Computed values

crystal & symmetry & system & functional & median energy of the optical transitions [eV] \\
\hline
TaReTe4 & Pmma & - & HSEsol & 3.469 \\
FrRbK2Cl4 & P2/m & on the lattice of CsRbK2Cl4 & DFT (PBEsol) & 10.09 \\
BiKO$_6$Sn$_2$ & #146 & - & DFT (PBEsol) & 6.552 \\
SrP3 & C2/m & - & mBJ & 4.609 \\